PBEsol on rescaled r2SCAN geometries predicts that N interstitial migration in TiC [Fm-3m] (in its equilibrium configuration N kicks out a host C atom and occupies its site) (remark: not checked against measurements; the lowest interstitial has a host atom off its site, which may take a high barrier to reach; in the undisturbed crystal it would dissolve less, bind to vacancies much more strongly and perhaps move faster) has a migration barrier for diffusion in three dimensions (without zero-point energy) of 3.04 eV and a migration barrier for diffusion in three dimensions (with zero-point energy from r2SCAN) of 3.02 eV.

r2SCAN+rVV10 on rescaled r2SCAN geometries predicts that B interstitial migration in Pd2Si [P-62m] (remark: not checked against measurements) has a migration barrier for diffusion in three dimensions (without zero-point energy) of 1.34 eV and a migration barrier for diffusion in three dimensions (with zero-point energy from r2SCAN) of 1.33 eV.

PBEsol on rescaled r2SCAN geometries gives O interstitial migration in Re [P63/mmc] (remark: the same calculation in r2SCAN missed its lab check on diffusivities; reaching this path from the most stable site may cost more) a migration barrier for diffusion in three dimensions (without zero-point energy) of 1.51 eV and a migration barrier for diffusion in three dimensions (with zero-point energy from r2SCAN) of 1.46 eV.

DFT (r2SCAN) gives Cl interstitial migration in V [Im-3m] (remark: not checked against measurements; run without spin, though r2SCAN would give the crystal moments) a migration barrier for diffusion in three dimensions (without zero-point energy) of 0.70 eV and a migration barrier for diffusion in three dimensions (with zero-point energy) of 0.67 eV.

PBEsol on rescaled r2SCAN geometries gives F interstitial migration in VSi2 [P6222] (remark: not checked against measurements; reaching this path from the most stable site may cost more) a migration barrier for diffusion in three dimensions (without zero-point energy) of 0.54 eV and a migration barrier for diffusion in three dimensions (with zero-point energy from r2SCAN) of 0.52 eV.

r2SCAN+rVV10 on rescaled r2SCAN geometries predicts that F interstitial migration in NiSi2 [Fm-3m] (remark: not checked against measurements) has a migration barrier for diffusion in three dimensions (without zero-point energy) of 1.01 eV and a migration barrier for diffusion in three dimensions (with zero-point energy from r2SCAN) of 1.01 eV.

RPBE on rescaled r2SCAN geometries gives O interstitial migration in Ta2C [P-3m1] (remark: not checked against measurements) a migration barrier for diffusion in three dimensions (without zero-point energy) of 4.33 eV and a migration barrier for diffusion in three dimensions (with zero-point energy from r2SCAN) of 4.27 eV.

r2SCAN+rVV10 on rescaled r2SCAN geometries gives I interstitial migration in TaC [Fm-3m] (in its equilibrium configuration I kicks out a host C atom and occupies its site) (remark: not checked against measurements; the small cell strains the interstitial, raising its energy; the small cell strains the saddle, raising its energy; a lower path may have been missed) a migration barrier for diffusion in three dimensions (without zero-point energy) of 5.34 eV and a migration barrier for diffusion in three dimensions (with zero-point energy from r2SCAN) of 5.34 eV.

RPBE gives P interstitial migration in Co [P63/mmc] (ferromagnetic state) (remark: not checked against measurements) a migration barrier for diffusion in three dimensions (without zero-point energy) of 0.67 eV and a migration barrier for diffusion in three dimensions (with zero-point energy) of 0.66 eV.

DFT (r2SCAN) gives C interstitial migration in TaN [P-62m] (in its equilibrium configuration C kicks out a host N atom and occupies its site) (remark: not checked against measurements; the lowest interstitial has a host atom off its site, which may take a high barrier to reach; in the undisturbed crystal it would dissolve less, bind to vacancies much more strongly and perhaps move faster; a lower path may have been missed; reaching this path from the most stable site may cost more) a migration barrier for diffusion in three dimensions (without zero-point energy) of 5.03 eV and a migration barrier for diffusion in three dimensions (with zero-point energy) of 5.01 eV.

PBEsol on rescaled r2SCAN geometries predicts that S interstitial migration in Ta2N [P-31m] (in its equilibrium configuration S kicks out a host N atom and occupies its site) (remark: not checked against measurements; the lowest interstitial has a host atom off its site, which may take a high barrier to reach; in the undisturbed crystal it would dissolve less, bind to vacancies more strongly and perhaps move faster; reaching this path from the most stable site may cost more) has a migration barrier for diffusion in three dimensions (without zero-point energy) of 3.23 eV and a migration barrier for diffusion in three dimensions (with zero-point energy from r2SCAN) of 3.21 eV.

RPBE on rescaled r2SCAN geometries gives P interstitial migration in Ni3Si [Pm-3m] (P kicks out Ni and takes its lattice site en route) (remark: not checked against measurements; the small cell strains the interstitial, raising its energy; the small cell strains the saddle, raising its energy; one hop wasn't confirmed by a DFT saddle, so a barrier may be higher) a migration barrier for diffusion in three dimensions (without zero-point energy) of 0.50 eV and a migration barrier for diffusion in three dimensions (with zero-point energy from r2SCAN) of 0.47 eV.

DFT (r2SCAN) gives Cl interstitial migration in RhSi [Pnma] (in its equilibrium configuration Cl kicks out a host Si atom and occupies its site) (remark: not checked against measurements; the small cell strains the saddle, raising its energy; the barrier for three-dimensional diffusion is at rougher settings; one hop wasn't confirmed by a DFT saddle, so a barrier may be higher) a migration barrier for diffusion in three dimensions (without zero-point energy) of 1.54 eV and a migration barrier for diffusion in three dimensions (with zero-point energy) of 1.54 eV.

PBEsol on rescaled r2SCAN geometries gives S interstitial migration in CoSi [P213] (remark: not checked against measurements; the small cell strains the interstitial, raising its energy; the small cell strains the saddle, raising its energy) a migration barrier for diffusion in three dimensions (without zero-point energy) of 0.42 eV and a migration barrier for diffusion in three dimensions (with zero-point energy from r2SCAN) of 0.41 eV.

PBEsol on rescaled r2SCAN geometries gives Cl migration by the interstitial mechanism in IrSi [Pnma] (remark: not checked against measurements; the small cell strains the interstitial, raising its energy; the small cell strains the saddle, raising its energy) a migration barrier for diffusion in three dimensions (without zero-point energy) of 1.35 eV and a migration barrier for diffusion in three dimensions (with zero-point energy from r2SCAN) of 1.34 eV.

PBEsol on rescaled r2SCAN geometries gives I migration by the interstitial mechanism in TiAlN2 [I41/amd] (at rest I takes a site of N and pushes that atom out) (remark: not checked against measurements; the small cell strains the interstitial, raising its energy; the small cell strains the saddle, raising its energy; a lower path may have been missed; reaching this path from the most stable site may cost more) a migration barrier for diffusion in three dimensions (without zero-point energy) of 4.12 eV and a migration barrier for diffusion in three dimensions (with zero-point energy from r2SCAN) of 4.10 eV.